Simulation summary

We ran WC on the (110) facet of zinc-blende AlP (9.7 Å film) and found that its conduction band minimum below the vacuum level is 4.74 eV.
We ran HSE06@PBE on the (010) facet of Tl3AsSe2S (Cm, no. 8) (4.8 Å film) and found that its conduction band minimum below the vacuum level is 2.41 eV.